Computed values

cubic CdS in F-43m, cubic, Au(Cd) center by HSE06 (remark: a further charge may be stable) => highest stable charge 2 e, lowest stable charge -1 e
cubic ordered In0.25Al0.75P in P-43m, cubic, S(P) center, chemically ordered alloy by HSE06 (remark: this method missed its lab check) => highest stable charge 1 e, lowest stable charge 0.00 e
rhombohedral BaTiO3 in R3m, Er on Ba's site by r2SCAN with HSE06 band edges (remark: a further charge may be stable; this method missed its lab check) => highest stable charge 1 e, lowest stable charge 0.00 e
Al2SbAs in P-4m2, F on As's site, an ordered alloy by r2SCAN+rVV10 with HSE06 band edges (remark: a further charge may be stable) => highest stable charge 2 e, lowest stable charge 0.00 e
Re adatom on free-standing monolayer 2H-WS2 by dielectric-dependent range-separated hybrid r2SCAN => highest stable charge 1 e, lowest stable charge -1 e
monoclinic ordered In0.125Al0.875N in Cm, monoclinic, vanadium substitutional on In, chemically ordered alloy by r2SCAN with HSE06 band edges (remark: this method missed its lab check) => highest stable charge 2 e, lowest stable charge 0.00 e
cubic ordered Mg0.75Cd0.25Te in P-43m, cubic, Ru(Cd) center, chemically ordered alloy by DD-RSH-CAM => highest stable charge 1 e, lowest stable charge -1 e
triclinic ordered GeSe0.25S0.75 in P-1, triclinic, Zr(Ge) center, at the 2i position of the ordered alloy, a site surrounded by 2 S and 1 Se atoms at 2.48 Å on average by DD-RSH-CAM (remark: a further charge may be stable) => highest stable charge 2 e, lowest stable charge 0.00 e
Pb2ZrTiO6 in R3m, Rh on Ti's site by DD-RSH-CAM (remark: a further charge may be stable) => highest stable charge 4 e, lowest stable charge -3 e
rhombohedral Bi2Se3 in R-3m, rhombohedral, Au(i) center by HSE06 (remark: a lower state may be missing; a further charge may be stable; a charge may not be stable; this method missed its lab check) => highest stable charge 3 e
triclinic ordered GeSe0.75S0.25 in P-1, triclinic, N(S) center, chemically ordered alloy by r2SCAN+rVV10 with HSE06 band edges (remark: a further charge may be stable; this method missed its lab check) => highest stable charge 0.00 e, lowest stable charge -1 e
monoclinic ordered Sc0.125Al0.875N in Cm, monoclinic, B(Sc) center, chemically ordered alloy by HSE06 => highest stable charge 1 e, lowest stable charge 0.00 e
rock-salt PbSe, Bi(Pb) center by HSE06 (remark: a further charge may be stable; this method missed its lab check) => highest stable charge 1 e, lowest stable charge 0.00 e
rhombohedral LaAlO3 in R-3c, rhombohedral, Mo(i) center by DD-RSH-CAM (remark: a lower state may be missing; the guest may have taken a host atom's site; this method missed its lab check) => highest stable charge 6 e
zircon (ZrSiO4), Ta(Zr) center by r2SCAN with HSE06 band edges (remark: this method missed its lab check) => highest stable charge 1 e, lowest stable charge 0.00 e
cubic ordered Ga0.25Al0.75P in P-43m, cubic, Ag(Ga) center, chemically ordered alloy by HSE06 => highest stable charge 1 e, lowest stable charge -2 e
cubic ordered In0.25Al0.75As in P-43m, cubic, O(i) center, chemically ordered alloy by r2SCAN with HSE06 band edges (remark: a lower state may be missing) => highest stable charge 0.00 e, lowest stable charge -2 e
rhombohedral YOF in R-3m, rhombohedral, Ni(i) center by HSE06 (remark: a lower state may be missing; a charge may not be stable; the carriers may be the host's own; this method missed its lab check) => highest stable charge 4 e
cristobalite-like GeSe2 in I-42d, interstitial Ta by DD-RSH-CAM (remark: a lower state may be missing; a further charge may be stable; this method missed its lab check) => highest stable charge 3 e
MgAl2O4 spinel in Fd-3m, Pb on Mg's site by HSE06 (remark: a further charge may be stable) => highest stable charge 2 e, lowest stable charge 0.00 e
orthorhombic Sb2Se3 in Pnma, As on Se's site, on the 4c site with 5 Sb neighbours at a mean 3.00 Å by HSE06 (remark: a further charge may be stable; not checked against measurements) => highest stable charge 5 e, lowest stable charge -1 e
YAl3N4 in Cm, Au on Al's site, an ordered alloy, on the 2a site with 4 N neighbours at a mean 1.96 Å by DD-RSH-CAM (remark: the carriers may be the host's own; a charge may not be stable; a further charge may be stable) => highest stable charge 4 e
yttrium aluminum garnet (Y3Al5O12), Nb(Y) center by r2SCAN with HSE06 band edges => highest stable charge 2 e
cubic ZnTe in F-43m, cubic, Sr(Zn) center by HSE06 (remark: a charge may not be stable; a further charge may be stable) => highest stable charge 2 e, lowest stable charge 0.00 e